Simulation summary

Formula, Symmetry, System, Theory, Result
bixbyite In2O3, Ia-3, "Mn on In's site, C2-symmetric In site, charge +1, 3 unpaired electrons", GGA-PBEsol, on-site force constant of Mn along the softest direction 17.9 eV/Å²; on-site force constant of Mn along the intermediate principal axis 19.3 eV/Å²; on-site force constant of Mn along the stiffest direction 20.8 eV/Å²
3C-carborundum, "F-43m, #216", "Mn_{i} defect, in the q = +1 charge state", r²SCAN, Mn self-force constant (same in all directions) 37.1 eV/Å²